PBE predicts that a v(Ti)⁰ center (next to 6 N) in C1 N2 Nb1 Ti2 in P3m1 (24-atom cell, from the pure elements) has an E_form of 3.4 eV.
optB88-vdW predicts that a v(Te)⁰ center in Hf1 S1 Te1 in P-6m2 (24-atom cell, from the pure elements) has an E_form of 1.6 eV.